Calculated properties

| crystal | method | interatomic distance from lanthanum to the phosphorus atom of the leaving ligand in the reactant [Å] | total Mayer-Wiberg bond order to the leaving ligand | relaxed force constant of the dissociating bond [N/m] | Q_Bader(L), L = leaving ligand, reactant geometry [e] | electronic dissociation energy to frozen fragments [kJ/mol] |
|---|---|---|---|---|---|---|
| gas-phase reaction LaCp3(PH3) → LaCp3 + PH3 | PBE0-D3(BJ) | 3.077 | 0.41 | 40 | 0.04 | 61 |